DFT results

According to hybrid DFT (HSE06), the (110) Mg2TaPt3 surface (space group P4/mmm, #123) (8.1 Å thick film) has a work function φ of 4.45 eV.